According to RPBE on rescaled r²SCAN geometries, an unsupported (0001) film with a thickness of 1.85 nm, made of hexagonal WC [No. 187] (13-layer slab, W-terminated on both sides) (remark: this method missed its lab check on elements' work functions) has a work function of 4.86 eV. According to DFT (PBEsol), the band of the skeletal bend at N bonded to two C and Hf (mixed with the skeletal bend at Hf bonded to five N; the higher in wavenumber of 2 such; 2 modes per cell) at the reacting site after the step N-H* + Hf(NEtMe)4 → N-Hf(NEtMe)3* + HNEtMe on (101)-oriented alpha-cristobalite SiO<sub>2</sub> with 4.9 surface NH<sub>2</sub> sites per nm² (slab model with a cell area of 1.6 nm²) (remark: not checked against measurements; one of several forms of this termination; the product may have lower forms; rough, from few k-points) has an in-plane IR intensity per cell (x + y) of 37 km/mol. According to HSE06 (partly with r²SCAN force constants) + T-matrix and Boltzmann transport, a vacancy on the Al sublattice of zincblende AlSb (defects of charge -3, ignoring scattering from mobile carriers) (remark: the same calculation in r2SCAN missed its lab check on dopants that give free carriers; the defect's scattering is probably a little low; the change in the bonds probably reaches beyond the atoms calculated; from a small supercell, whose images affect the defect strongly; a lower structure may have been missed; this charge state may not be the stable one) has a defect concentration for a 10% reduction in lattice thermal conductivity at 300 K of 1.5e+18 per cm³ and a defect concentration for a 50% reduction in lattice thermal conductivity at 300 K of 2.4e+19 per cm³. At the optB88-vdW//rev-vdW-DF2 level, CH<sub>3</sub>C(CH<sub>2</sub>)(CH<sub>3</sub>)NH<sub>2</sub>/Ru(0001) (remark: the same calculation in rev-vdW-DF2 missed its lab check) shows an energy of formation from CH<sub>4</sub>(g), NH<sub>3</sub>(g) and H<sub>2</sub>(g) of 1.52 eV. According to ωB97M-V//ωB97X-D3(BJ), the gas-phase dissociation CFClBrI⁺ → CFBrI + Cl⁺ (remark: not checked against measurements) has an energy of dissociation at 0 K of 6.45 eV. According to r2SCAN meta-GGA, a free-standing 0.76 nm thick (111) film of RuSi [Pm-3m] (9 atomic layers, both faces Si-terminated, 300 K, current along [10-1]) (remark: not checked against measurements) has a ballistic conductance per unit width of 6.34 G₀/nm, a ballistic conductance per unit area of 0.649 ×10¹⁵ S/m², a ballistic conductance per area normalized to the bulk value of 1.51 and a σ/σ<sub>bulk</sub> (same constant τ) of 0.856. At the r²SCAN + spin-orbit coupling + Boltzmann transport with a constant mean free path level, CsCl-type PdBe (relaxed using the r2SCAN functional) (remark: the same calculation in r2SCAN missed its lab check; the lattice has imaginary phonons at 295 K in one or more functionals; the mean Hall coefficient's sign depends on the scattering that is assumed) shows a normal Hall coefficient at 295 K (low field, negative for n-type conduction) of -0.760 ×10⁻¹⁰ m³/C. At the r2SCAN meta-GGA level, polar orthorhombic (Pca21) Hf0.25Zr0.75O2 with Ge on 6.25% of the cation sites (stress-free, one quasi-random Zr23Hf7Ge2O64 cell) (remark: not checked against measurements) shows an average high-frequency dielectric constant ε<sub>∞</sub> of 4.90. According to HSE06-D3(BJ)//r²SCAN+rVV10, Mo(CO)6 adsorbed on a full inhibitor layer of acetic acid (bound by AcOH + NH2* → C2H3O2* + NH3; 4.3 per nm²), less one molecule per cell, on non-crystalline Si<sub>3</sub>N<sub>4</sub> with 4.3 surface NH<sub>2</sub> and 4.3 surface NH per square nanometer (1.16 nm² periodic slab model) (remark: not checked against measurements; one patch of a glass that a learned potential made; the slab has a lower form) has an energy change on adsorption of the intact molecule (negative if bound) of -0.65 eV. According to DFT-LDA, polar orthorhombic ZrO<sub>2</sub> (space group 29) with cation-site Sc at 6.25% and compensating O vacancies on 1.56% of the O sublattice (unstressed, a single quasi-random Zr<sub>30</sub>Sc<sub>2</sub>O<sub>63</sub> supercell, uniform P reversal in which polar and spacer layers trade places) (remark: the same calculation in r2SCAN+rVV10 missed its lab check; real films switch at far lower fields) has a forward-switching intrinsic E<sub>c</sub>, from the steepest gradient of the energy–polarization path of 9.6 MV/cm and a backward intrinsic coercive field (maximum-slope estimate from the switching path) of 7.8 MV/cm. At the HSE06 on r²SCAN+rVV10 geometries level, rutile TiO<sub>2</sub> with 4 Ta_Ti + 1 V_Ti per 12 f.u. (configuration: lowest-energy found, stress: none, space group: Pm) (remark: not checked against measurements; the rutile cell can't hold a distortion that may lower it) shows a calculated energy gap of 3.47 eV. At the r²SCAN+rVV10 level, the etch step (*C)3SiH + CH3(g) → (*C)3Si• + CH4(g) (CH3• taking H) on H-covered 4H-SiC(0001) with one adatom bound to each topmost Si (lateral cell size: 0.98 nm²) (remark: not checked against measurements; on the hexagonally stacked one of this polytype's two terraces) shows a binding energy of the reactant to the surface (negative if bound) of -0.09 eV, an energy of reaction for infinitely separated reactants and products of -0.72 eV, an E(adsorbed products) − E(separated reactants) of -0.82 eV and a desorption energy E<sub>des</sub> of the volatile product of 0.09 eV. According to r2SCAN meta-GGA, WSi2 [I4/mmm] (C11b structure, in tension along [101], other stresses relaxed) (remark: past the first instability in r2SCAN) has a smallest Christoffel matrix eigenvalue ρv² over all directions at 12.5% tensile strain of 52.1 GPa. At the r²SCAN+rVV10 level, w-Al<sub>0.250</sub>In<sub>0.750</sub>N with a 180° domain wall on (11-20) ({11-20} inversion domain boundary, 240 sites, one random draw of the alloy disorder) shows an average aluminum bond length within a domain of 1.923 Å, an average indium bond length within a domain of 2.151 Å, a ⟨d(Al)⟩ at the DW of 1.918 Å and a ⟨d(In)⟩ at the DW of 2.148 Å. At the r2SCAN meta-GGA level, interstitial hydrogen in amorphous Ga<sub>2</sub>O<sub>3</sub> (defect charge 0, Ga–H bond of 1.79 Å, H to nearest O 1.94 Å) (remark: a learned potential made the glass) shows a Bader charge of H of -0.13 e. At the ωB97M-V//ωB97X-D3(BJ) level, the gas-phase dissociation InMe2(iBu)⁺ → InMe(iBu) + CH3⁺ (remark: not checked against measurements) shows an energy of dissociation at 0 K of 4.91 eV.